Calculated properties

We ran PBEsol on HfZr₂Pt₃Ni₃Zn₃ [No. 44] and found that its B0 is 179 GPa. When the La-Cu-Al compound LaCuAl [No. 189] is calculated with PBEsol, the B0 is 73 GPa.